Calculated properties

1. α-cristobalite SiO2(101) with 4.9 single silanols per nm², band of the O-H stretch of weakly hydrogen-bonded OH bonded to Si (the higher in wavenumber of 2 such; 2 modes per cell) at the reacting site before the step O-H* + Mo(NMe2)4 → O-Mo(NMe2)3* + HNMe2, 1.6 nm² cell: DFT-PBEsol (remark: not checked against measurements; rough, from few k-points) in-plane IR intensity per cell (x + y) 790 km/mol